DFT results

the gas-phase abstraction MoH2(EtCp)2 + H → MoH2(cyclo[C(CHCH3)CHCHCHCH])(EtCp) + H2 was studied in r²SCAN-D4//ωB97X-D3(BJ) (remark: the same calculation in ωB97M-V missed its lab check on activation energies), where its activation enthalpy at 298 K (from separated reactants, doublet path) equals -6.7 kJ/mol.